Q: What does r²SCAN give for Mg14NiSn (P-6m2)?
A: The CIE 1976 lightness is 93, the CIELAB a* is -1, the CIELAB b* is -1 and the chroma (C*ab) is 1.

Task: estimate the r²SCAN result for Hf4Ga2CN (P-3m1).
Answer: minimum hafnium–nitrogen bond distance d_min 2.25 Å, minimum hafnium–carbon bond distance d_min 2.26 Å and minimum hafnium–gallium bond distance d_min 2.88 Å